An N atom (bonded to 2 H and C, and to Ir of the surface) of intact adsorbed aniline on clean (111) surface of iridium (at a coverage of 0.98/nm²) was studied in PBEsol ΔSCF on r2SCAN+rVV10 geometries (remark: not checked against measurements), where its core-level N 1s binding-energy shift (relative to N bonded to 2 H and C in gaseous aniline, after adding the adsorbate-free surface's work function) equals 0.68 eV.
an isolated pair of neutral Xe and Re atoms (lowest electronic state found, relative to the separate atoms) was studied in scalar-relativistic Hartree-Fock (remark: not checked against measurements), where its E_int at R = 0.9 Å equals 520.0 eV, its E_int at R = 1 Å equals 336.5 eV and its E_int at R = 1.1 Å equals 222.0 eV.
Within RPBE//rev-vdW-DF2, the elementary step SiCl₃N(C(CH₃)(NCH₃))(CH₃)* → SiCl₃* + Me-amd* over Ni-terminated δ-Ni₂Si(100) in the b < a < c setting (Me-amd: N,N'-dimethylacetamidinate) (remark: a lower, chelated state may have been missed; DFT didn't follow the whole path; further bonds break past the saddle; the reactant is unbound in this method, so this means little) is found to have an activation energy from the adsorbed reactant of 0.73 eV.
Within ωB97M-V//ωB97X-D3(BJ), the gas-phase dissociation PhSH⁺ → Ph + SH⁺ (parent molecule: benzenethiol) (remark: not checked against measurements) is found to have a ΔE_diss(0 K) of 5.94 eV.
Al(C₂H₅)* + H* → Al* + C₂H₆* on Al/Sc-terminated Al₃Sc(111) was studied in harmonic transition-state theory on optB88-vdW//rev-vdW-DF2 (remark: the same calculation in rev-vdW-DF2 missed its lab check on barriers), where its log₁₀(k_1/s⁻¹), forward step, per site with θ = 1 for each adsorbed reactant, T = 200 °C equals -7.8, its log₁₀(k_1/s⁻¹), forward step, per site with θ = 1 for each adsorbed reactant, T = 300 °C equals -4.1, its log₁₀(k_1/s⁻¹), forward step, per site with θ = 1 for each adsorbed reactant, T = 400 °C equals -1.5 and its log10 k_b (s⁻¹ per site, unit coverages) at 300 °C equals -2.8.
The reaction OH* + APTES → C9H22NO3Si* + H2O (APTES = (3-aminopropyl)triethoxysilane) on amorphous SiO2 with 4.1 OH per nm² (1.45 nm² cell, gas at 10 Pa) was studied in transition-state theory on HSE06-D3(BJ)//r2SCAN+rVV10 (remark: r2SCAN+rVV10 missed its lab check on sticking probabilities; a lower path may exist; one patch of a glass that a learned potential made; the slab has a lower form; with estimated vibrations), where its log10(net TOF / s⁻¹) at 150 °C, without competing reactions equals -8.0, its log10(net TOF / s⁻¹) at 250 °C, without competing reactions equals -5.0, its log10(net TOF / s⁻¹) at 350 °C, without competing reactions equals -4.9 and its log10(net TOF / s⁻¹) at 450 °C, without competing reactions equals -4.8.
A surface Co atom (bonded to 7 Si, and to Cl of the adsorbate; 0.5 Å below the adsorbate-free surface's top heavy atom; one of 2 alike) beside reacted SOCl2 (split into OS (on Co and Si) and 2 × Cl (on Co and Si)) on clean CoSi₂(111) surface with Si–Co–Si trilayer termination (at a coverage of 0.91/nm²) was studied in r2SCAN ΔSCF on r2SCAN+rVV10 geometries (remark: its lab check passed, but had no case like this; other products may be lower), where its Co 2p3/2 core-level shift with respect to the substrate line equals -0.26 eV, its initial-state contribution to the substrate-referenced cobalt 2p3/2 binding-energy shift equals -0.09 eV and its ΔBE_final(Co 2p3/2) vs. substrate peak equals -0.17 eV.
Within RPBE ΔSCF on r2SCAN+rVV10 geometries, an O atom (bonded to C and Hf, and to Ru of the surface; one of 2 alike) of intact adsorbed Hf(OMe)4 on Ru(0001) surface with a 1/4 ML p(2×2) oxygen adlayer in hcp hollow sites (at a coverage of 0.99/nm²) (remark: its lab check passed, but had no case like this) is found to have a BE(O 1s) relative to the Fermi edge with single-line experimental calibration of 530.90 eV.
The reaction Si-H + NH3 → Si-NH2 + H2 of one molecule with one Si-H bond in hydrogenated amorphous silicon carbonitride (a-SiCN:H, 39 at.% H, Si₃₆N₂₂C₂₈H₅₄ cell) (one typical site, r(Si–H) = 1.47 Å, CN of attacked Si = 1 H + 3 N, CN of leaving H = 1 Si) was studied in r2SCAN+rVV10 (remark: barely checked against measurements; the glass is a bond-switching model; probably about 0.2 eV too low, to judge by coupled cluster on molecules), where its transition state energy E_TS (referenced to the free gas and pristine glass) equals 1.72 eV and its reaction barrier measured from the molecule's most stable state beside the bond equals 2.18 eV.
The reaction MoO2Cl2 → MoO2Cl* + Cl* at a full inhibitor layer of butylphosphonic acid (bound by BuPO3H2 + OH* → PC4H10O3* + H2O; 3.3 per nm²), less one molecule per cell, on amorphous HfO2 with 6.7 OH per nm² (1.19 nm² cell) was studied in r2SCAN+rVV10 (remark: not checked against measurements; one patch of a glass that a learned potential made), where its ΔE_TS (vs. separated reactants) equals -0.77 eV, its activation barrier from the adsorbed state equals 0.33 eV, its transition-state destabilization by the inhibitor (positive if raised), inhibited minus uninhibited surface at their respective best sites equals 0.97 eV and its reaction energy from the separated reactants to the adsorbed products equals -1.14 eV.
H_C in B₄C (space group Cm, monoclinic) (lattice site of multiplicity 2 and Wyckoff letter a, bonded to 4 B, bond lengths averaging 1.56 Å) was studied in HSE (remark: the host's gap may be too narrow; this method missed its lab check), where its (0/+) defect level above the top of the valence band equals 0.36 eV, its (0/+) defect level below the bottom of the conduction band equals 3.44 eV, its (-/0) defect level above the top of the valence band equals 0.93 eV and its (-/0) defect level below the bottom of the conduction band equals 2.87 eV.
Within RPBE//r2SCAN+rVV10, the ligand transfer O* + Hhfac → O-H* + hfac*, which hands hfac to a top Co atom (originally bonded to 5 O) on adsorbate-free CoO(100) (1.42 nm² supercell) (remark: not checked against measurements; a structure isn't fully relaxed) is found to have an E(product) − E(separated reactants) of 0.39 eV.
Within LAK on r2SCAN geometries, an O atom (bonded to 2 In and 1 Ga at 1.83 to 2.18 Å) in a-In-Ga-O (cation ratio In:Ga = 3:1) (pristine, quenched model 4) (remark: such values missed their lab check; a learned potential made the glass) is found to have a ¹⁷O quadrupole coupling C_Q (eQV_zz/h) of 3.23 MHz.
an isolated Cu adatom at an Bi-alloyed B-type step edge on Cu(111) (Bi in alternate edge sites) was studied in r2SCAN+rVV10 (remark: the adatom is metastable, as it's lower once it enters or rearranges the surface; the adatom is partly embedded, or the surface buckles under it; the added element's arrangement is assumed), where its d(Cu)_min at the bottom of the step equals 2.38 angstrom, its Bader charge at the step's foot equals 0.01 e and its absolute Hirshfeld spin moment at the foot of the step equals 0.00 μB.
Within PBEsol + dilute-defect thermodynamics, Si substituting for Ca in an off-center position in CaSi₂ (space group R3̄m, rhombohedral) (remark: not checked against measurements) is found to have an effective defect formation energy in the stoichiometric compound at low temperature of 1.27 eV.
Within PBEsol (partly with r2SCAN force constants) + T-matrix and Boltzmann transport, Hf_C in 4H-SiC (polytype 4H, h site, charge q = +2, relaxed off-site into a configuration resembling Hf_i–V_C, free-carrier scattering omitted, directional average) (remark: the same calculation in r2SCAN missed its lab check on dopants that give free carriers; the defect's scattering is probably a little low; from a small supercell, whose images affect the defect strongly) is found to have a defect concentration at which κ_latt(300 K) is 10% below its defect-free value of 6.1e+17 cm⁻³ and a defect concentration at which κ_latt(300 K) is 50% below its defect-free value of 1.3e+19 cm⁻³.